1. Si–O bond-breaking reaction of the SiO2 model cluster Si(OH)F2-OSiH3 with HF and H3PO4 in water, explicit solvation by 3 extra waters, 1 molar etchant in preassociated form, associative channel: LC-ωPBE-D3(BJ)/SMD//B3LYP-D4 (remark: this method missed its lab check) maximum Gibbs energy rise from the reactants or any minimum to a later transition state at 25 °C 45.8 kJ/mol, log10 of the pseudo-first-order Eyring rate constant per bond in s⁻¹ at 25 °C and 1 mol/L preassociated etchant 4.8
2. the transition state of the gas-phase protolysis SiH3CH3 + HCl → SiH3Cl + CH4, singlet path: ωB97X-D3(BJ) interatomic distance R(Si-C) of the cleaving bond 2.12 angstrom, Mayer bond order (MBO) of the Si–C bond being broken 0.60, interatomic distance R(H-Cl) of the cleaving bond 1.76 angstrom, Mayer bond order (MBO) of the H–Cl bond being broken 0.33, forming Si–Cl bond length 2.59 angstrom, Mayer's bond order for the nascent silicon-chlorine bond 0.47
3. cubic Sc3TlC in Pm-3m, at the r2SCAN equilibrium geometry: r2SCAN with spin–orbit coupling + Boltzmann transport with a constant mean free path (remark: the same calculation in r2SCAN missed its lab check; its Fermi surface is small, so slight doping could change this greatly) Hall carrier concentration nH at 295 K (from the magnitude of the mean RH) 0.0509 ×10²² cm⁻³, Hall mobility μH at 295 K per nanometer of mean free path 2.84 cm²/Vs
4. one Ta atom on substrate-free monolayer 1H-WSe2 with a W-centred vacancy complex that includes all six Se neighbours, three from each face: HSE06+rVV10 on r2SCAN+rVV10 geometries (remark: the same calculation in r2SCAN+rVV10 missed its lab check; may not be converged; the empty opening is metastable) transition-state energy relative to the isolated atom, for passage through the sheet -8.81 eV, energy of the penetration transition state referenced to the adatom on the pristine sheet -6.95 eV
5. OH on clean CoSi2(111) with a Si-Co-Si trilayer termination, intact molecule, surface coverage 0.91 nm^-2: vdW-DF2 (remark: not checked against measurements) Ead (negative values indicate attraction to the surface) -3.37 eV
6. silanol-terminated SiO2 (α-cristobalite, (101) face) with 4.9 single ≡Si–OH sites per nm², C atom (bonded to 2 H, N and C) of intact adsorbed AlH3(NEtMe2), areal coverage of 0.61 per square nanometer: HSE06 ΔSCF on r2SCAN+rVV10 geometries (remark: its lab check passed, but had no case like this) C 1s binding energy (referenced to the vacuum level of the adsorbate-free surface, calibrated to one measured line) 291.69 eV
7. wz-AlN with a cation-site In concentration of 8.33%, (0001) film, -3% epitaxial strain, one Al44In4N48 SQS supercell: r2SCAN+rVV10 crystallographic density 3.905 g/cm^3, effective polar phonon frequency perpendicular to c 701 cm^-1, ω_eff,∥ of the polar phonons (∥ c) 646 cm^-1
8. clean Ru(0001), ordered monolayer of the alkyne C20H38 (R-C≡CH → RCC* + ½ H2, R = octadecyl), 3.97 molecules per square nanometre, with 1 in the computational cell: rev-vdW-DF2 number of gauche defects in the tails 0 per cell, average number of bonds formed with the substrate 6 per molecule, bond length ⟨r(C_mol–Ru_surf)⟩ 2.18 angstrom